Calculated properties

## trigonal Te (P3121), (0001) surface, 11.9 Å film
CHGNet 0.3.0+D3(BJ) (machine-learned potential) results
surface energy: 0.19 J/m²

## NiZnSe2 (R-3m, no. 166), (11-20) slab, 7.2-Å-thick slab
r2SCAN results
surface energy: 0.63 J/m²

## Sc2InN3 (Immm, no. 71), (001) slab, 14.4-Å-thick slab
PBEsol results
surface energy: 2.76 J/m²

## Ga2AlPAs2 (P3m1, no. 156), (11-20) slab, 4.0-Å-thick slab
r2SCAN results
remark: doubtful: it includes the strain energy of another functional's geometry
surface energy: 0.63 J/m²

## IrCo3 (Cmc2_1, no. 36), (110) slab, 8.7-Å-thick slab
PBE results
surface energy: 2.69 J/m²

## MnCoPdNi (Pmm2, no. 25), (110) slab, 6.3-Å-thick slab
BLYP results
remark: doubtful: it includes the strain energy of another functional's geometry
surface energy: 1.26 J/m²

## AuCd3 (Pm-3m, no. 221), (111) slab, 9.8-Å-thick slab
revPBE results
remark: doubtful: it includes the strain energy of another functional's geometry
surface energy: 0.05 J/m²

## O3-type sodium chromium disulfide (R-3m, no. 166), (11-20) slab, 3.5-Å-thick slab
r2SCAN results
surface energy: 0.68 J/m²

## zircon (ZrSiO4), (110) slab, 9.3-Å-thick slab
LDA results
surface energy: 1.53 J/m²

## In3Al2GaN6 (Cm, no. 8), (010) slab, 10.0-Å-thick slab
PBE+D3 results
remark: doubtful: it includes the strain energy of another functional's geometry
surface energy: 1.66 J/m²

## ordered CdSe0.5Te0.5 (P3m1, no. 156), (11-20) slab, 8.9-Å-thick slab
r2SCAN results
surface energy: 0.24 J/m²

## α-copper indium diselenide, (110) slab, 8.3-Å-thick slab
r2SCAN results
remark: doubtful: it includes the strain energy of another functional's geometry
surface energy: 0.41 J/m²

## BaZrO2 (R3m, no. 160), (11-20) slab, 5.6-Å-thick slab
PBE results
surface energy: 0.09 J/m²

## hcp elemental silver, (0001) slab, 11.8-Å-thick slab
LDA results
remark: doubtful: it includes the strain energy of another functional's geometry
surface energy: 1.17 J/m²
measured: Ag (Fm-3m): mean surface energy 1.1 J/m²

## TaCo2Cu (P3m1, no. 156), (11-20) slab, 5.3-Å-thick slab
PET-OMat-S (machine-learned potential) results
surface energy: 1.56 J/m²

## LaPd2In (P63/mmc), (10-10) surface, 12.0 Å film
SevenNet-l3i5 (machine-learned potential) results
surface energy: 0.98 J/m²